When N on the Si site (N_Si) in beta-silicon nitride (net charge -1 e) is calculated with r²SCAN, the Si Bader charge (one atom, 3.0 Å from the defect center) is 3.08 e, the N Bader charge (one atom, 3.0 Å from the defect center) is -2.30 e, the Si Bader charge (one atom, 3.1 Å from the defect center) is 3.08 e, the N Bader charge (one atom, 3.2 Å from the defect center) is -2.32 e, the Si Bader charge (one atom, 3.4 Å from the defect center) is 3.07 e and the Si Bader charge (one atom, 3.5 Å from the defect center) is 3.07 e.
We ran r²SCAN on the As-C pair (As_Si–C_O) in α-quartz silica (space group P3₂21) (charge -1, atom: Si with 3 O at 1.62 to 1.66 Å and 1 C at 1.77 Å, 1.7 Å from the defect) and found that its ground-state q_Bader(Si) is 3.10 e and its Δq_Bader(Si) relative to the pristine bulk is -0.13 e.
We ran r2SCAN on r2SCAN+rVV10 geometries on a surface Si atom (bonded to H, 3 Co and 2 Si, and to Ge of the adsorbate; 0.1 Å below the adsorbate-free surface's top heavy atom) beside reacted GeH4 (split into GeH2 (on Co and Si) and 2 × H (on Si)) on clean CoSi₂(111) with the surface stacking sequence Si/Co/Si (adsorbate coverage of 0.91 per nm²) (remark: other products may be lower) and found that its ground-state partial charge on Si from Bader analysis is 0.89 e and its q_Bader(Si) with the core hole (hole charge included) is -0.15 e.
When a surface Si atom (bonded to 3 C, and to C of the adsorbate; level with the adsorbate-free surface's top heavy atom) beside reacted CF2 (turned into CHF2 (with H from the slab, on Si)) on 4H-SiC(0001) surface with each topmost Si atom capped by one H atom (adsorbate coverage of 1.02 per nm²) is calculated with r2SCAN on r2SCAN+rVV10 geometries (remark: other products may be lower), the ground-state partial charge on Si from Bader analysis is 2.74 e and the q_Bader(Si) with the core hole (hole charge included) is 1.66 e.
We ran r²SCAN on the Al-Si pair (Al_In–Si_In) in c-indium oxide (charge +1, on the In site with 6 O at 2.18 Å and the In site with 6 O at 2.13 to 2.23 Å, atom: Si with 4 O at 1.66 to 1.69 Å, part of the defect) and found that its ground-state q_Bader(Si) is 3.16 e.
We ran r2SCAN on r2SCAN+rVV10 geometries on a surface Si atom (bonded to H and 3 Si; level with the surface's top heavy atom; one of 8 alike) of (2×1)-reconstructed Si(100) surface with each dimer atom capped by one H and found that its ground-state partial charge on Si from Bader analysis is 0.56 e and its q_Bader(Si) with the core hole (hole charge included) is -0.71 e.
When the C-Si pair (C_O–Si_Hf) in monoclinic hafnium oxide (charge +2, on the O site with 3 Hf at 2.04 to 2.14 Å, atom: Si with 4 O at 1.72 to 1.86 Å and 1 C at 1.84 Å, part of the defect) is calculated with r²SCAN, the ground-state q_Bader(Si) is 3.08 e.
We ran r2SCAN on r2SCAN+rVV10 geometries on a Si atom (in CH3Cl2Si; bonded to C and 2 Cl, and to O of the surface) of reacted SiMeCl3 (split into CH3Cl2Si (on Ir and O) and Cl (on Ir)) on Ir(111) with a quarter monolayer of O adsorbed at fcc hollows in a (2×2) pattern (adsorbate coverage of 0.98 per nm²) (remark: other products may be lower) and found that its ground-state partial charge on Si from Bader analysis is 2.92 e, its q_Bader(Si) with the core hole (hole charge included) is 2.42 e and its core-hole-induced increase in the adsorbate's Bader electron count (overestimates CT) is 0.63.
We ran r2SCAN on r2SCAN+rVV10 geometries on a Si atom (bonded to 2 H and 2 Br) of gaseous dibromosilane (SiH2Br2) (gas phase, single molecule) and found that its ground-state partial charge on Si from Bader analysis is 2.62 e and its q_Bader(Si) with the core hole (hole charge included) is 1.55 e.
We ran r²SCAN on Si_Al at the (110) APB in cubic RhAl (rhodium aluminide) (space group Pm-3m) (displacement vector 1/2[1-11], after lateral displacement from the ideal structure) and found that its QTAIM charge of Si in the site adjacent to the fault plane is 0.56 e, its nearest-neighbor distance of Si on the site nearest the fault plane is 2.484 Å, its Bader charge on Si in the bulk-like region far from the fault is 0.71 e, its shortest interatomic distance to Si at a site far from the fault is 2.528 Å and its relaxation volume far from the fault is -1.2 Å^3.
We ran r²SCAN on Si on Zr's site next to interstitial O in monoclinic ZrO2 (space group P21/c) (charge 0, atom: Si with 5 O at 1.66 to 1.80 Å, part of the defect) and found that its ground-state q_Bader(Si) is 3.18 e.
When Si on N's site in WN (space group Pm-3m) is calculated with r²SCAN, the partial charge on silicon from Bader analysis is 2.70 e, the Si site moment, m(Si) is 0.0 μB, the defect relaxation volume is 6.9 Å^3 and the minimum Si-N distance is 1.86 Å.
When a surface Si atom (bonded to Si and 3 Ti, and to 2 Si of the adsorbate; 0.1 Å above the adsorbate-free surface's top heavy atom) beside reacted Si2H6 (split into 2 × SiH3 (on Si and Ti)) on pristine C54 TiSi₂(001) (adsorbate coverage of 0.64 per nm²) is calculated with r2SCAN on r2SCAN+rVV10 geometries (remark: the thin slab distorts; the surface is metastable, as it has a lower form; other products may be lower), the ground-state partial charge on Si from Bader analysis is -0.30 e and the q_Bader(Si) with the core hole (hole charge included) is -1.25 e.
When a surface Si atom (bonded to 4 Ni and Si, and to F of the adsorbate; 0.1 Å above the adsorbate-free surface's top heavy atom) beside reacted BF3 (split into BF2 (on Si) and F (on Si)) on pristine NiSi(010) in the Pnma setting with b as the smallest lattice parameter (adsorbate coverage of 0.89 per nm²) is calculated with r2SCAN on r2SCAN+rVV10 geometries (remark: the thin slab distorts; the surface is metastable, as it has a lower form; other products may be lower), the ground-state partial charge on Si from Bader analysis is 1.07 e and the q_Bader(Si) with the core hole (hole charge included) is 0.42 e.
When the F-vacancy pair (F_O–V_N) in sinoite (disilicon dinitride oxide) (net charge -2 e) is calculated with r²SCAN, the Si Bader charge (one atom, 0.3 Å from the defect center) is 1.86 e, the N Bader charge (one atom, 2.1 Å from the defect center) is -2.27 e, the N Bader charge (one atom, 2.2 Å from the defect center) is -2.28 e, the Si Bader charge (one atom, 2.2 Å from the defect center) is 1.92 e, the Si Bader charge (one atom, 2.4 Å from the defect center) is 2.05 e and the N Bader charge (one atom, 3.1 Å from the defect center) is -2.29 e.
When a Si atom (bonded to 3 H and N, and to 3 Cu of the surface; one of 2 alike) of intact adsorbed trisilylamine on bare Cu(111) (coverage 1.14 per nm²) is calculated with r2SCAN on r2SCAN+rVV10 geometries, the ground-state partial charge on Si from Bader analysis is 2.36 e, the q_Bader(Si) with the core hole (hole charge included) is 1.31 e and the core-hole-induced increase in the adsorbate's Bader electron count (overestimates CT) is 1.01.